Computed values

## LaInTe2 (space group R-3m)
r2SCAN+rVV10 results
mean atomic volume: 36 Å^3/atom

## Y7AlW8O32 (space group P1)
r2SCAN+U results
remark: the magnetic order is undecided
maximum atomic magnetic moment μ_max: 0.44 Bohr magnetons
spontaneous magnetization: 0.15 T
energy change from FM to the most stable non-FM ordering: 0.3 meV per magnetic atom

## BiMg2AlO6 (space group R3)
DFT-HSE06 results
magnetic moment: 0.0 μ_B/atom

## SmIrIn (space group P-62m)
DFT-r2SCAN results
crystal density: 11.56 g/cc
E_hull (compound itself excluded from the hull): -8 meV/atom
electronic DOS g(E_F): 0.70 per eV per atom

## silicon (space group C2/m)
DFT-r2SCAN results
magnetic moment: 0.0 μ_B/atom

## β-strontium orthosilicate (space group P2_1/c)
r2SCAN+rVV10 results
magnetic moment: 0.0 μ_B/atom

## AlSiCN (space group Pca2_1)
a search for surface states (r2SCAN) results
remark: may differ on a face or cut of like energy
calculated total in-gap energy width of surface states: 0.93 eV
calculated intrusion of filled surface bands into the bulk gap: 0.00 eV
calculated energy depth to which empty surface states extend into the bandgap: 0.93 eV

## RbNa5Ba3O6 (space group P2_1/m)
PBE0 results
magnetic moment: 0.0 μ_B/atom

## K2PdSnSe4 (space group I4/mcm)
DFT-r2SCAN results
mean atomic volume: 28 Å^3/atom

## (113)-oriented Mg2NiRhAs2 surface (space group P-4m2), ISPIN = 1
DFT-r2SCAN results
surface energy per unit area: 0.8 J/m^2

## KWO3 (space group Pn-3)
DFT-r2SCAN results
calculated E_g (direct): 0.86 eV

## (302)-oriented Cu2HfI6 surface (space group P2_1/c)
r2SCAN+D4 results
surface energy per unit area: 0.2 J/m^2

## CsTlCaSi4O10 (space group P-1)
r2SCAN+rVV10 results
G-modulus: 25 GPa
tensile modulus: 63 GPa

## LaBi22MoAs8Se24 (space group P1)
r2SCAN+rVV10 results
remark: the magnetic order is undecided
maximum atomic magnetic moment μ_max: 2.10 Bohr magnetons
spontaneous magnetization: 0.02 T
energy change from FM to the most stable non-FM ordering: -1 meV per magnetic atom

## (11-1)-oriented Sr5CaSi2O10 surface (space group C2/c)
DFT-r2SCAN results
r2SCAN molecular adsorption energy of H2: -0.15 eV

## La5Th3Ge6 (space group P1)
DFT-r2SCAN results
formation enthalpy: -0.9 eV/atom

## Hg3Si4O8 (space group R-3m)
DFT-HSE06 results
magnetic moment: 0.0 μ_B/atom

## (201)-oriented WPtSi4 surface (space group Cmce)
DFT-r2SCAN results
E_vac − E_F: 4.6 eV

## In2SiSe4 (space group I222)
DFT-r2SCAN results
r2SCAN electronic dielectric constant: 7.10

## CaGa (space group I4_1/amd)
DFT-r2SCAN results
average vacancy-set energy: 1.48 eV

## TiTa3S6 (space group Cmcm)
r2SCAN+rVV10 results
remark: the magnetic order is undecided
magnetic moment: 0.0 μ_B/atom

## germanium selenide (space group Cc)
optB86b-vdW results
magnetic moment: 0.0 μ_B/atom

## (001)-oriented TaMo3Au2 surface (space group P2_1/m)
DFT-r2SCAN results
surface energy per unit area: 1.0 J/m^2

## Li8HfO6 (space group P6_3cm)
DFT-r2SCAN results
crystal density: 3.70 g/cc
E_hull (compound itself excluded from the hull): 79 meV/atom
energy of cohesion: 4.73 eV/atom

## (001)-oriented BaAl2HfO6 surface (space group P-1)
the study of adsorption in HSE06+D4 (starting from r2SCAN's structures) results
F adsorption energy (HSE06+D4): 2.34 eV

## Be3Ga2Si6O18 (space group P6/mcc)
DFT-HSE06 results
calculated bandgap: 6.7 eV

## Hf11Nb5N16 (space group I4mm), ISPIN = 1
DFT-r2SCAN results
crystal density: 12.09 g/cc
energy of cohesion: 7.29 eV/atom
electronic DOS g(E_F): 0.208 per eV per atom

## Ba2ZnNiO5 (space group Imma)
r2SCAN+U results
mean atomic volume: 14 Å^3/atom

## TlCrTe2 (space group R-3m)
r2SCAN+rVV10 results
magnetic moment: 0.8 μ_B/atom

## epsilon1-Cu3Ge (space group Pmmn)
OFR2 results
formation enthalpy: 0.0 eV/atom

## CaAu(BF4)F6 (space group P3)
r2SCAN+rVV10 results
G-modulus: 5 GPa
tensile modulus: 13 GPa

## InAl3Sb4 (space group Pmn2_1)
HSE06 with spin-orbit coupling results
calculated bandgap: 1.2 eV